First-principles data

r²SCAN predicts that a (103)-oriented surface of orthorhombic CoIrMgS₄ (Imma, No. 74) (non-spin-polarized) has a surface energy of 1.06 J/m².